Within r2SCAN, LiAlAs2O7 (C2) is found to have a highest lattice vibrational frequency of 1042 1/cm, a highest zone-center longitudinal optical phonon frequency of 1042 1/cm, a mean vibrational frequency of 443 1/cm, a Debye temperature from the mean phonon frequency of 850 K, a largest frequency gap in the phonon band structure of 147 1/cm and a zero-point energy of 82.4 meV per atom.